First-principles data

Task: estimate the LDA result for a sheet of BiSbTe3 [P2/m] (1 layer).
Answer: IP 5.17 eV